A sheet of SnPb3O4 (space group I4mm) (2 layers) was studied in r2SCAN+rVV10 (remark: doubtful), where its E_vac − E_VBM equals 5.0 eV.
Within HSE06@PBE, the (110) surface of rock-salt CsF (space group Fm-3m) (6.3 Å film) is found to have an E_vac − E_VBM of 6.7 eV.
Within optB88-vdW, an ultrathin sheet of Sn₂Pt₂S₇Se (space group Cm, monoclinic) (layer count 1) (remark: doubtful) is found to have an E_vac − E_VBM of 6.5 eV.
Within PBEsol, an ultrathin sheet of Sn₃S₅Se (remark: doubtful) is found to have an E_vac − E_VBM of 6.6 eV.
Within HSE06, the LuNiP (110) surface (space group F4̄3m, cubic) (film 4.1 angstroms in thickness) (remark: doubtful: the step to a band edge, which was taken from another method's bands, may not hold here) is found to have an E_vac − E_VBM of 3.1 eV.
An ultrathin sheet of GST-124 (space group R3m, rhombohedral) (2 layers thick) was studied in r2SCAN (remark: doubtful), where its E_vac − E_VBM equals 4.2 eV.
Within HSEsol, the (001) surface of MgO (space group Fm-3m) (12.7 Å film) is found to have an E_vac − E_VBM of 6.5 eV. Measurements on MgO (Fm-3m) find an ionisation energy of 6.7 eV (MIES).
Within r2SCAN+rVV10, an ultrathin sheet of Bi₄SSeTe₄ (space group C2/m, monoclinic) (layer count 1) is found to have an E_vac − E_VBM of 5.6 eV.